Crystal & Space group & Case & Method & Result & lab value \\
\hline
La$_2$InGa$_2$ & No. 65 & - & r2SCAN & density 6.66 g/cm³; energy above competing phases 16 meV/atom; cohesive energy 3.92 eV/atom; states at Fermi level 0.53 per eV per atom & - \\
LaTeI & Pnma & - & r2SCAN+D4 & density 6.15 g/cm³; energy above competing phases 80 meV/atom & - \\
EuAuSb & P63/mmc & - & r2SCAN & density 9.67 g/cm³; energy above competing phases -75 meV/atom; cohesive energy 3.71 eV/atom; states at Fermi level 0.13 per eV per atom & - \\
trimanganese silicide (Mn$_3$Si) & No. 223 & non-spin-polarized & r2SCAN & density 7.54 g/cm³; cohesive energy 3.51 eV/atom; states at Fermi level 1.60 per eV per atom & Mn3Si (cubic, Fm-3m): density 6.6 g/cm³ \\
CsPtPb & F-43m & - & r2SCAN & density 7.49 g/cm³; cohesive energy 3.27 eV/atom & - \\
KPbNbTcO$_6$ & No. 216 & - & r2SCAN+rVV10 & density 7.03 g/cm³; energy above competing phases 0 meV/atom; cohesive energy 5.65 eV/atom & - \\
ferrous oxide (FeO) & No. 15 & - & r2SCAN+U & density 5.79 g/cm³; energy above competing phases 10 meV/atom & FeO (wüstite, NaCl type, Fm-3m): density 5.7 g/cm³ (iron-deficient Fe1-xO) \\
TaSeS & No. 186 & - & r2SCAN+rVV10 & density 7.75 g/cm³; states at Fermi level 0.50 per eV per atom & - \\
YTa$_2$Nb$_2$N$_5$ & No. 166 & - & PBE & density 10.33 g/cm³; energy above competing phases 51 meV/atom; cohesive energy 7.30 eV/atom; states at Fermi level 0.09 per eV per atom & - \\
Fe$_2$SiO$_4$F & No. 15 & - & r2SCAN+U & density 3.92 g/cm³; energy above competing phases 56 meV/atom & - \\
La$_4$NiSnSb$_3$ & No. 71 & - & r2SCAN & density 6.36 g/cm³; energy above competing phases 58 meV/atom; cohesive energy 4.66 eV/atom; states at Fermi level 0.30 per eV per atom & - \\
NpIr$_2$Si$_2$ & No. 129 & - & r2SCAN & density 13.32 g/cm³; cohesive energy 6.62 eV/atom; states at Fermi level 0.494 per eV per atom & - \\
barium orthothiosilicate (Ba$_2$SiS$_4$) & No. 11 & - & r2SCAN & density 3.74 g/cm³; energy above competing phases -42 meV/atom; cohesive energy 4.83 eV/atom & Ba2SiS4 (orthorhombic, Pnma): density 3.936 g/cm³ (single crystal, X-ray density) \\
Mn$_2$CoGe$_2$ & No. 62 & - & r2SCAN & density 7.31 g/cm³; energy above competing phases 31 meV/atom; cohesive energy 3.96 eV/atom; states at Fermi level 0.46 per eV per atom & - \\
L10 TiGa & No. 123 & - & PBE & density 6.20 g/cm³; energy above competing phases -20 meV/atom; cohesive energy 4.42 eV/atom; states at Fermi level 0.71 per eV per atom & - \\
CsAg$_4$BaTe$_4$ & No. 123 & - & r2SCAN+rVV10 & density 6.67 g/cm³; energy above competing phases 36 meV/atom; cohesive energy 3.26 eV/atom; states at Fermi level 0.52 per eV per atom & - \\
Ra(PF6)2 & R-3m & - & r2SCAN+rVV10 & density 3.95 g/cm³; cohesive energy 4.45 eV/atom & - \\
Ba$_3$In$_2$O$_4$Te$_2$ & No. 38 & - & r2SCAN+rVV10 & density 5.74 g/cm³; energy above competing phases 191 meV/atom; cohesive energy 4.59 eV/atom & - \\
NiMn$_2$I$_2$ & No. 164 & - & r2SCAN+rVV10 & density 5.91 g/cm³; energy above competing phases 504 meV/atom; cohesive energy 3.05 eV/atom; states at Fermi level 0.35 per eV per atom & - \\
tripotassium hexafluoronickelate (K$_3$NiF$_6$) & No. 139 & - & r2SCAN+U & density 3.00 g/cm³; energy above competing phases 23 meV/atom & - \\
rhombohedral yttrium oxide chloride & - & - & vdW-DF-cx & density 4.01 g/cm³; energy above competing phases -111 meV/atom & - \\
Cs4RbAu5 & I4/m & - & PBE & density 5.32 g/cm³; energy above competing phases 16 meV/atom; cohesive energy 2.19 eV/atom & - \\
Na2Cu2IrO6 & C2/m & - & r2SCAN & density 5.88 g/cm³; energy above competing phases 24 meV/atom; cohesive energy 4.18 eV/atom & - \\
Ra2ScUO6 & Fm-3m & - & r2SCAN & density 8.70 g/cm³; cohesive energy 6.47 eV/atom & - \\
OsAl$_2$ & No. 180 & non-spin-polarized & PBE & density 9.56 g/cm³; cohesive energy 5.62 eV/atom & - \\
Na$_3$Li & No. 166 & - & r2SCAN & density 0.94 g/cm³; energy above competing phases 31 meV/atom; cohesive energy 1.17 eV/atom; states at Fermi level 0.47 per eV per atom & - \\
CsAgO$_2$ & No. 63 & - & r2SCAN & density 4.68 g/cm³; energy above competing phases -39 meV/atom; cohesive energy 3.07 eV/atom & - \\
boron subarsenide (B$_6$As) & No. 166 & - & r2SCAN+rVV10 & density 3.61 g/cm³; energy above competing phases -177 meV/atom; cohesive energy 6.05 eV/atom & density 3.59 g/cm³ (boron carbide type, rhombohedral, 300 K, pycnometric) \\
SiPN$_3$ & No. 8 & - & r2SCAN & density 3.04 g/cm³; energy above competing phases 59 meV/atom; cohesive energy 5.25 eV/atom & - \\
KGaGeAs2 & P63mc & - & r2SCAN & density 4.34 g/cm³; cohesive energy 3.10 eV/atom & - \\
Na$_2$CdHfF$_8$ & No. 82 & - & r2SCAN & density 5.29 g/cm³; energy above competing phases 27 meV/atom; cohesive energy 4.73 eV/atom & - \\
trirutile Al$_2$TeO$_6$ & - & - & r2SCAN & density 5.32 g/cm³; energy above competing phases -128 meV/atom; cohesive energy 5.32 eV/atom & - \\